First-principles data

1. trigonal Co2Ag2In3Sb3 [P3m1], -1.2% [1-100] uniaxial strain: HSEsol+SOC average volume per atom 20 A^3/atom